First-principles data

When Cd3Sn5O8 [Fmm2] is calculated with LAK (remark: doubtful: it includes the strain energy of another functional's geometry), the formation energy is -1.30 eV per atom.

When a two-dimensional crystal of BrCdI is calculated with DFT-PBEsol, the lattice constant a is 4.106 Å, the mean distance to the nearest neighbour is 2.854 Å, the height between the outermost atoms is 3.256 Å, the shortest distance from I to its first shell of neighbours is 2.948 Å and the longest distance from I to its first shell of neighbours is 2.948 Å.

When NbSi3V4 [I4/mcm] (+3.6% biaxial strain in the (001) plane) is calculated with DFT-r2SCAN, the lattice constant a is 9.839 Å, the lattice constant c is 4.717 Å, the density is 5.541 g/cm³, the mean distance to the nearest neighbour is 2.504 Å, the shortest distance from V to its first shell of neighbours is 2.552 Å and the longest distance from V to its first shell of neighbours is 3.200 Å.

When NiPdSi2 [Pmn21] (-0.5% uniaxial strain along [001]) is calculated with DFT-PBEsol, the volume is 13.2 Å³ per atom.